First-principles data

| compound | symmetry | case | method | VBM depth below vacuum [eV] |
|---|---|---|---|---|
| AgZnGaSe3 (010) | Cm, No. 8 | slab thickness = 4.0 Å | PBEsol+D3(BJ) | 5.53 |